DFT results

RPBE on rescaled r2SCAN geometries run on cubic iridium (space group Fm3̄m, No. 225), unsupported (111) film with a thickness of 3.11 nm, made, 14 atomic layers, with 7.8 N atoms/nm² adsorbed in an ordered layer on the top face (remark: not checked against measurements) finished: nitrogen adsorption energy ΔE_ads per adatom (referenced to ½ N₂, negative if favorable, without zero-point correction) = 0.53 eV